At the r²SCAN shifted to the HSE06 gap level, CaGe2P2 (P42mc, no. 105) shows a refractive index for 589 nm light polarised normal to the c axis of 4.25 and a refractive index for 589 nm light polarised parallel to the c-axis of 3.83.
At the r²SCAN shifted to the HSE06 gap level, K2Ba2NpO6 (C2/m, no. 12) shows an index of refraction at 589 nm for light polarized perpendicular to the ab-plane of 1.73, a refractive index at 589 nm for light polarized along a of 1.81 and a n_b(589 nm) of 1.84.
At the r²SCAN shifted to the HSE06 gap level, RbK2CdH5 (I4/mcm, no. 140) shows a refractive index for 589 nm light polarised normal to the c axis of 1.74 and a refractive index for 589 nm light polarised parallel to the c-axis of 1.76.
According to r²SCAN+U shifted to the HSE06 gap, Na2Fe3(PO4)3 (C2/c, no. 15) has a refractive index at 589 nm in a direction 13° from the b axis of 1.48, a refractive index (589 nm, 22° from c) of 1.55 and a RI at 589 nm (vibration direction 41° from a) of 1.78.
At the r²SCAN+rVV10 shifted to the HSE06 gap level, KZnSb (P-6m2, no. 187) shows a refractive index for 589 nm light polarised normal to the c axis of 3.73 and a refractive index for 589 nm light polarised parallel to the c-axis of 2.35.
At the r²SCAN shifted to the HSE06 gap level, KNaRuO4 (P21/m, no. 11) shows a RI (λ = 589 nm, close to the ac-plane normal) of 1.90, a refractive index (589 nm, 6° from c) of 1.92 and a refractive index at 589 nm for light polarized almost perpendicular to the bc plane of 2.01.
According to r²SCAN+U shifted to the HSE06 gap, Na2VOF4 (C2/c, no. 15) has a refractive index (589 nm, 3° from c) of 1.45, a n_b(589 nm) of 1.49 and a refractive index at 589 nm for light polarized almost perpendicular to the bc plane of 1.64.
At the r²SCAN shifted to the HSE06 gap level, YAg(SO4)2 (P21/m, no. 11) shows a RI at 589 nm (vibration direction 33° from a) of 1.67, a n_b(589 nm) of 1.68 and a refractive index (589 nm, 38° from c) of 1.72.
According to r²SCAN+rVV10 shifted to the HSE06 gap, TlTbIn2Cl6 (R3, no. 146) has a refractive index for 589 nm light polarised normal to the c axis of 2.08 and a refractive index for 589 nm light polarised parallel to the c-axis of 2.13.
At the r²SCAN+U shifted to the HSE06 gap level, Fe(SeO4)F (C2/c, no. 15) shows a refractive index (589 nm, 3° from c) of 1.85, a n_b(589 nm) of 1.91 and a refractive index at 589 nm for light polarized almost perpendicular to the bc plane of 1.92.
At the r²SCAN+rVV10 shifted to the HSE06 gap level, Cs2GeCl5F (I4mm, no. 107) shows a refractive index for 589 nm light polarised normal to the c axis of 1.74 and a refractive index for 589 nm light polarised parallel to the c-axis of 1.71.
According to r²SCAN+U+rVV10 shifted to the HSE06 gap, K3Ti2Cl9 (Cmc21, no. 36) has a refractive index at 589 nm for light polarized along a of 1.82, a n_b(589 nm) of 1.80 and a refractive index for 589 nm light polarised parallel to the c-axis of 1.84.
According to r²SCAN+rVV10 shifted to the HSE06 gap, RbAgCaCl4 (P21/m, no. 11) has a n_b(589 nm) of 1.71, a refractive index (589 nm, 13° from c) of 1.74 and a RI at 589 nm (vibration direction 20° from a) of 1.76.
According to r²SCAN+rVV10 shifted to the HSE06 gap, K2CuBr5 (I4mm, no. 107) has a refractive index for 589 nm light polarised normal to the c axis of 0.73 and a refractive index for 589 nm light polarised parallel to the c-axis of 1.64.
At the r²SCAN shifted to the HSE06 gap level, SrZnPuO5 (C2/c, no. 15) shows a refractive index at 589 nm in a direction 6° from the b axis of 2.15, a refractive index at 589 nm for light polarized almost perpendicular to the bc plane of 2.21 and a refractive index (589 nm, 5° from c) of 2.39.
According to r²SCAN+rVV10 shifted to the HSE06 gap, C9H10N2O4 (P-1) has a RI at 589 nm (vibration direction 31° from a) of 1.52, a refractive index (589 nm, 42° from c) of 2.08 and a refractive index at 589 nm in a direction 49° from the b axis of 2.26.